{"formula": "tetragonal Rh-Nb-Sn compound Rh₂NbSn", "sg": "I4/mmm", "xc": "DFT (r2SCAN)", "rhodium 4d density of states at the Fermi energy per eV per rhodium atom": 0.55, "niobium 4d density of states at the Fermi energy per eV per niobium atom": 0.88, "tin 5s density of states at the Fermi energy per eV per tin atom": 0.007, "tin 5p density of states at the Fermi energy per eV per tin atom": 0.20}
{"formula": "monoclinic W-Rh-Pt compound WRh₆Pt", "sg": "C2/m", "xc": "DFT (r2SCAN)", "tungsten 5d density of states at the Fermi energy per eV per tungsten atom": 0.62, "rhodium 4d density of states at the Fermi energy per eV per rhodium atom": 1.23, "platinum 5d density of states at the Fermi energy per eV per platinum atom": 0.80}